{"formula": "Ba2Cu2FeF12", "sg": "P-1", "xc": "r²SCAN+U", "mean Bader basin volume (Ba) [Å³]": 23.3, "mean Bader basin volume (Cu) [Å³]": 7.7, "mean Bader basin volume (Fe) [Å³]": 7.1, "mean Bader basin volume (F) [Å³]": 13.1}
{"formula": "Pb2Gd2O7", "sg": "Fd-3m", "xc": "DFT (r2SCAN)", "electrons per atom (filled shells, Gd 4f)": 7.1, "band centre from the valence band top (filled shells, Gd 4f) [eV]": -2.73, "electrons per atom (filled shells, O 2p)": 4.9, "band centre from the valence band top (filled shells, O 2p) [eV]": -2.05}
{"formula": "Cs2HfO3", "sg": "Cmcm", "xc": "DFT (r2SCAN)", "electron density of states mass [m_e]": 1.0, "effective density of conduction states at 300 K [per cm³]": 2.7e+19, "distance to the next conduction band [eV]": 0.45, "hole mass [m_e]": 4.1, "hole density of states mass [m_e]": 7.4, "effective density of valence states at 300 K [per cm³]": 5.1e+20}
{"formula": "C6H2ClLi2N9", "sg": "P1", "xc": "hybrid DFT (HSE06)", "theoretical least direct gap [eV]": 3.85, "theoretical band gap with spin-orbit coupling [eV]": 3.83}
{"formula": "Zn5Al4", "sg": "I4/mmm", "xc": "DFT (r2SCAN)", "interband ε2 (0.5 eV)": 62, "interband ε2 (0.75 eV)": 26, "interband ε2 (1 eV)": 12, "interband ε2 (1.25 eV)": 7.6, "interband ε2 (1.5 eV)": 6.3, "interband ε2 (2 eV)": 23}
{"formula": "BaMgAl3", "sg": "I-4m2", "xc": "DFT (r2SCAN)", "states at the Fermi level per eV per atom of its element (Ba 5d)": 0.52, "states at the Fermi level per eV per atom of its element (Al 3p)": 0.34}
{"formula": "Zr5PtSb3", "sg": "P63/mcm", "xc": "DFT (r2SCAN)", "mean Bader basin volume (Zr) [Å³]": 16.0, "mean Bader basin volume (Pt) [Å³]": 23.4, "mean Bader basin volume (Sb) [Å³]": 29.4}
{"formula": "TlErF4", "sg": "Cmcm", "xc": "DFT (r2SCAN)", "electron mass (along b) [m_e]": 0.46, "electron mass (along c) [m_e]": 0.72, "electron mass (along a) [m_e]": 0.76}
{"formula": "SrIrAl2", "sg": "Cmcm", "xc": "DFT (r2SCAN)", "elastic constant (C44) [GPa]": 29.3, "elastic constant (C55) [GPa]": 68.0, "elastic constant (C66) [GPa]": 21.7}
{"formula": "Ti2NiPtGa2", "sg": "P-6m2", "xc": "DFT (r2SCAN)", "magnetic moment [μB/atom]": 0.00}
{"formula": "Rb2PaU3O12", "sg": "R-3m", "xc": "DFT (r2SCAN)", "electrons per atom (filled shells, Rb 4p)": 6.0, "band centre from the Fermi level (filled shells, Rb 4p) [eV]": -11.71, "electrons per atom (filled shells, Pa 6d)": 1.5, "band centre from the Fermi level (filled shells, Pa 6d) [eV]": -4.87, "electrons per atom (filled shells, Pa 5f)": 1.5, "band centre from the Fermi level (filled shells, Pa 5f) [eV]": -3.61}
{"formula": "Mn2TiSb", "sg": "Fm-3m", "xc": "DFT (r2SCAN)", "remark": "metallic, and in good metals electrons carry most of the heat", "bulk over shear modulus": 3.29, "longitudinal sound speed [km/s]": 4.41, "transverse sound speed [km/s]": 2.05, "mean sound speed [km/s]": 2.31, "Debye temperature [K]": 273, "minimum lattice thermal conductivity [W/(m K)]": 0.74}
{"formula": "Sr3In2F12", "sg": "P4/mbm", "xc": "r²SCAN+SOC", "valence spin splitting [meV]": 0.00, "valence spin splitting coefficient α [eV Å]": 0.00, "conduction spin splitting [meV]": 0.00, "conduction spin splitting coefficient α [eV Å]": 0.00}
{"formula": "NbVC", "sg": "P3m1", "xc": "DFT (r2SCAN)", "shear modulus [GPa]": 80.9, "Young's modulus [GPa]": 217, "Poisson ratio": 0.34, "density [g/cm³]": 6.90, "hydrostatic bulk modulus [GPa]": 228, "universal anisotropy index": 4.5}
{"formula": "SrAuAl4", "sg": "Cmcm", "xc": "DFT (r2SCAN)", "mean Bader charge (Sr) [e]": 1.25, "mean Bader charge (Au) [e]": -3.51, "mean Bader charge (Al) [e]": 0.57}
{"formula": "RbVP2S7", "sg": "C2", "xc": "r²SCAN+rVV10", "elastic constant (C44) [GPa]": 6.1, "elastic constant (C55) [GPa]": 10.0, "elastic constant (C66) [GPa]": 21.6, "elastic constant (C15) [GPa]": 3.5, "elastic constant (C25) [GPa]": -3.4, "elastic constant (C35) [GPa]": 0.3}